Q: What does LAK give for CoPt$_7$Si$_2$ in No. 139?
A: The density of states within about 0.2 eV of the Fermi level is 0.425 states/eV per atom, the spin polarisation near the Fermi level is -19.25 % and the largest spin moment on one atom is 2.485 μB.